Task: estimate the PBEsol on r2SCAN+rVV10 geometries result for Ce in place of Zn at the 180° domain wall on (21-30) in wurtzite ZnO (an IDB* with a kink every 2½ cells, whose step moves those kinks, charge +2, one defect per 89 Å² of wall) (remark: not checked against measurements).
Answer: pristine-wall migration barrier for the same area of wall 0.482 eV

Q: What does LDA on r2SCAN+rVV10 geometries give for Li substituting for Al at the 180° domain wall on (10-10) in wurtzite AlN (inversion domain boundary of zigzag IDB* type, charge state -2, wall area per defect 185 Å², wall advancing as a flat plane) (remark: not checked against measurements)?
A: The pristine-wall migration barrier for the same area of wall is 5.791 eV.

Task: estimate the r2SCAN on r2SCAN+rVV10 geometries result for Si impurity replacing Hf at the 180° DW on (010) in the polar o-phase (Pca2_1) of Hf₀.₅Zr₀.₅O₂ (tetragonal pattern kept, polar layers in register, cations ordered in planes alternating along c, -1% biaxial strain across the polar axis, charge 0, defect at (0, 0, 0) of the non-polar parent cell, one defect per 53 Å² of wall, wall moving with O staying in its cation tetrahedron) (remark: not checked against measurements).
Answer: pristine-wall migration barrier for the same area of wall 0.116 eV